Task: estimate the CCSD(T)//ωB97X-D3(BJ) result for the gas-phase electron-impact dissociative ionization CoCl2(NH2) + e⁻ → Cl⁺ + CoCl(NH2) + 2e⁻ (remark: not checked against measurements).
Answer: 0 K thermochemical threshold energy 15.15 eV

Task: estimate the r²SCAN-D4//ωB97X-D3(BJ) result for the gas-phase dissociative electron attachment e⁻ + GeMe(OMe)2 → Ge(OMe)2⁻ + CH3 (remark: not checked against measurements).
Answer: 0 K thermochemical threshold energy 0.61 eV

Q: What does ωB97M-V//ωB97X-D3(BJ) give for the electron-induced dipolar dissociation of gaseous AsHF2 into F⁻ and AsHF⁺ (remark: not checked against measurements)?
A: The 0 K thermochemical threshold energy is 10.45 eV.

Task: estimate the ωB97M-V//ωB97X-D3(BJ) result for the gas-phase dissociative electron attachment e⁻ + GeCp(OH) → GeCp + OH⁻ (remark: not checked against measurements).
Answer: 0 K thermochemical threshold energy 2.63 eV

Task: estimate the r²SCAN-D4//ωB97X-D3(BJ) result for the gas-phase dissociative electron attachment e⁻ + RuH2(PF3)4 → RuH(PF3)4 + H⁻ (remark: not checked against measurements).
Answer: 0 K thermochemical threshold energy 2.43 eV

Task: estimate the ωB97M-V//ωB97X-D3(BJ) result for the gas-phase dissociative ionization e⁻ + IrCp(PH3) → IrCp⁺ + PH3 + 2 e⁻ (remark: not checked against measurements).
Answer: 0 K thermochemical threshold energy 8.69 eV

Task: estimate the CCSD(T)//ωB97X-D3(BJ) result for the dipolar dissociation (DD) channel e⁻ + TeCl(SH) → [SH]⁻ + [TeCl]⁺ + e⁻ (gas phase) (remark: not checked against measurements).
Answer: 0 K thermochemical threshold energy 8.78 eV

Q: What does r²SCAN-D4//ωB97X-D3(BJ) give for the gas-phase dissociative ionization e⁻ + AsH2I → AsHI + H⁺ + 2 e⁻ (remark: not checked against measurements)?
A: The 0 K thermochemical threshold energy is 16.44 eV.

Task: estimate the PBE0-D3(BJ)//ωB97X-D3(BJ) result for the gas-phase ion-pair formation e⁻ + SnMeEt → SnMe⁺ + C2H5⁻ + e⁻ (remark: not checked against measurements).
Answer: 0 K thermochemical threshold energy 9.25 eV

Q: What does PBE0-D3(BJ)//ωB97X-D3(BJ) give for the gas-phase dissociative ionization e⁻ + Ta(OEt)4 → Ta(OEt)3⁺ + OEt + 2 e⁻ (remark: not checked against measurements; a structure keeps a stray imaginary mode)?
A: The 0 K thermochemical threshold energy is 9.18 eV.

Q: What does ωB97M-V//ωB97X-D3(BJ) give for dissociative electron ionisation of an isolated SnH(OH)3 molecule into SnH(OH)2⁺, neutral OH and 2 outgoing electrons (remark: not checked against measurements)?
A: The 0 K thermochemical threshold energy is 11.54 eV.

Task: estimate the CCSD(T)//ωB97X-D3(BJ) result for the gas-phase dissociative ionization e⁻ + HfF3(OH) → HfF2(OH) + F⁺ + 2 e⁻ (remark: not checked against measurements).
Answer: 0 K thermochemical threshold energy 24.28 eV

Task: estimate the PBE0-D3(BJ)//ωB97X-D3(BJ) result for the gas-phase dissociative ionization e⁻ + IrCp(CO) → Ir(CO)⁺ + Cp + 2 e⁻ (remark: not checked against measurements; a ground state's spin is unsure).
Answer: 0 K thermochemical threshold energy 11.77 eV

Task: estimate the PBE0-D3(BJ)//ωB97X-D3(BJ) result for dissociative electron ionisation of isolated GaH2(OH) (products: GaH2, OH⁺, 2 e⁻) (remark: not checked against measurements).
Answer: 0 K thermochemical threshold energy 17.39 eV

Task: estimate the B2GP-PLYP-D3(BJ)//ωB97X-D3(BJ) result for the gas-phase dissociative ionization e⁻ + GeMe2Br2 → GeMe2Br⁺ + Br + 2 e⁻ (remark: not checked against measurements).
Answer: 0 K thermochemical threshold energy 10.47 eV

Task: estimate the ωB97M-V//ωB97X-D3(BJ) result for the gas-phase dissociative ionization e⁻ + SbMe2(NCO) → SbMe(NCO) + CH3⁺ + 2 e⁻ (remark: not checked against measurements).
Answer: 0 K thermochemical threshold energy 12.26 eV